DFT results

The (F_O + Ti_Hf) complex in ordered Hf0.5Zr0.5O2 (Pc) (polar orthorhombic phase, Hf and Zr in alternate (001) planes, charge +2, spin 1/2, on the O site with 1 Hf and 2 Zr at a mean 2.11 Å, about C1 symmetry, nucleus: Ti with 6 O at 1.88 to 2.11 Å and 1 F at 2.44 Å, part of the defect, 2.1 Å from the atom with the most spin) was studied in r2SCAN on HSE06 geometries (remark: transition-metal guests' couplings missed their lab check; the orbital term is left out, and may be large; in a test radical the isotropic part was over 25% off the all-electron value), where its axial component of the ⁴⁷Ti hyperfine tensor, (A∥ − a_iso)/2 equals 0.18 MHz.

A Zn atom (bonded to 4 O; 3.20 Å from the defect) at interstitial H (charge +1; as a hydroxyl; nearest metals Ga at 2.3 Å, Ga at 2.6 Å, In at 2.7 Å, Zn at 3.2 Å and In at 3.2 Å) in amorphous mixed oxide of indium, gallium and zinc in the atomic proportions 4:1:1 was studied in LAK on r2SCAN geometries (remark: such values missed their lab check; a learned potential made the glass; the sign means little, as η is near 1), where its ⁶⁷Zn NMR quadrupolar coupling parameter C_Q equals -17.3 MHz.

Cl on O's site next to La on Zr's site in monoclinic ZrO2 (P21/c) (charge 0, on the O site with 3 Zr at 2.05 to 2.16 Å) was studied in r2SCAN, where its avg. Bader charge (3 O sites, 2.3 Å from defect center) equals -1.33 e, its net Bader charge of one oxygen atom located 2.7 Å from the centre of the defect equals -1.29 e, its net Bader charge of one zirconium atom located 2.8 Å from the centre of the defect equals 2.58 e, its net Bader charge of one zirconium atom located 2.9 Å from the centre of the defect equals 2.60 e, its net Bader charge of one oxygen atom located 3.0 Å from the centre of the defect equals -1.30 e and its avg. Bader charge (4 O sites, 3.5 Å from defect center) equals -1.35 e.

Y segregant at the coincidence interface between Cu(111) and β-Si3N4(0001) (A = 0.50 nm² per solute, coincidence lattice of 9:1 surface meshes, azimuthal rotation 0°, Si3N4 strained by -0.3% and -0.3%) was studied in RPBE (remark: not checked against measurements; an idealized interface, with no sites tried inside the Si3N4), where its min E_seg vs. substitutional solute in bulk Cu (E_seg < 0: segregation favored) equals -2.27 eV.

palladium silicide (P-62m) (Fe2P-type crystal, [0001] tensile test, cell otherwise free to relax) was studied in RPBE (remark: past the first instability in r2SCAN), where its σ_true (tension, ε = 42.5%) equals 20.3 GPa, its σ_true (tension, ε = 45%) equals 20.2 GPa and its σ_true (tension, ε = 47.5%) equals 19.9 GPa.

Within r2SCAN, an O atom (bonded to 1 In and 3 Zn; 3.26 Å from the defect) at an O vacancy with one H 2.1 Å away (charge -1; as H on metal; the missing O was bonded to 2 In and 2 Zn; the metals nearest to the vacant site are In at 1.4 Å, Zn at 2.2 Å, Zn at 2.6 Å, Zn at 2.7 Å and In at 2.7 Å) in amorphous mixed oxide of indium, gallium and zinc in the atomic proportions 5:1:6 (remark: not checked against measurements; a learned potential made the glass; the structure isn't a minimum in HSE06; it may ionize in a larger cell; metals trap two of the electrons, and in HSE06 such forms are almost never as stable as charge +1; without the cell's charged background, about 0.2 eV higher per unit of positive charge; with the core hole its sign may differ) is found to have an initial-state O 1s core-level binding energy shift relative to the O average in the defect-free film of -0.10 eV and an initial-state O 1s core-level binding energy shift relative to the same atom in the defect-free structure of 0.09 eV.

the reaction Co(tmeda)Cl2* → Co(CH3N(CH2)CH2CH2N(CH3)CH3)Cl2* + H* on Si-terminated CoSi2(111) precovered with 2.7 N(CH3)2 per nm² (1.49 nm² cell, tmeda: tetramethylethylenediamine) was studied in rev-vdW-DF2 (remark: this method missed its lab check on clean surfaces' barriers; further bonds break past the saddle), where its transition-state energy referenced to the vapor-phase reactant equals 0.19 eV.

Cl interstitial in amorphous Ga-Zn-O (Ga:Zn = 2:1) was studied in HSE06 (relaxed in HSE06) (remark: a learned potential made the glass; not checked against measurements; a lower hop is often missed; one hop doesn't show how mobile it is), where its standard deviation over sites of the lowest single-hop barrier for Cl migration, charge -1 equals 0.27 eV.

The (Al_Mg + N_O) complex in magnesium oxide (Fm-3m) (charge +1, spin 1/2, about C2v symmetry, nucleus: Al with 5 O at 1.95 to 1.99 Å and 1 N at 1.98 Å, part of the defect, 1.98 Å from the atom with the most spin) was studied in HSE06 (remark: the isotropic part lacks core polarization), where its principal ²⁷Al hyperfine coupling of smallest magnitude equals -24.7 MHz, its principal ²⁷Al hyperfine coupling of second-largest magnitude equals -26.5 MHz and its largest-magnitude principal component of A(²⁷Al) equals -26.7 MHz.

Within PBEsol on HSE06 geometries, interstitial H (charge +1; 4.8 Å into the 4H-SiC from the interface; nearest its centre are H at 0.0 Å, C at 1.1 Å and Si at 1.8 Å) in a stack of 4H-SiC(11-20) surface covered with nitrided SiO2 (remark: atoms' shifts narrowly missed their lab check; one small model of the interface) is found to have a defect-induced initial-state Si 2p CLS of a single atom at 2.5 Å from the centre of the defect of 0.48 eV, a defect-induced initial-state Si 2p CLS of a single atom at 2.7 Å from the centre of the defect of 0.41 eV, a defect-induced initial-state Si 2p CLS of a single atom at 2.8 Å from the centre of the defect of 0.41 eV, a defect-induced initial-state C 1s CLS of a single atom at 2.8 Å from the centre of the defect of 0.45 eV, a defect-induced initial-state C 1s CLS of a single atom at 2.9 Å from the centre of the defect of 0.45 eV and a defect-induced initial-state Si 2p CLS of a single atom at 3.0 Å from the centre of the defect of 1.03 eV.

Within ωB97X-D3(BJ), the product complex of the gas-phase protolysis Nb(N(CH3)2)5 + HI → Nb(N(CH3)2)4I + HN(CH3)2 (singlet) is found to have a S − ΣS(free reactants) at 298 K, 1 bar of -172.3 J/(mol K) and a Σq_Hirshfeld (atoms of reactant 1) of 0.22 e.

Within r2SCAN, N diffusion along the Σ7 (321)[-111] symmetric tilt grain boundary in bcc Ta (remark: this method missed its lab check) is found to have a relative energy of substitutional N, referenced to the most stable N state there of 1.44 eV and a ΔE(N_i) relative to the most stable N state there of 0.00 eV.